DFT results

We ran optB88-vdW on the tin selenide Sn3Se4 (C2/m, No. 12) and found that its N(E) within ~0.4 eV of EF is 0.514 states/eV per atom.
We ran hybrid DFT (HSE06) on a neutral zinc-on-nickel antisite (ZnNi) in nickel zinc arsenide NiZnAs (P4/nmm, No. 129) (24-site supercell) and found that its N(E) within ~0.4 eV of EF is 0.248 states/eV per atom.
When the yttrium palladium phosphide YPd4P2 (C2/m, No. 12) is calculated with DFT (PBEsol), the N(E) within ~0.4 eV of EF is 0.405 states/eV per atom.
We ran DFT (r2SCAN) on the barium copper gallium germanide Ba2CuGa3Ge4 (P-4m2, No. 115) and found that its N(E) within ~0.4 eV of EF is 0.299 states/eV per atom.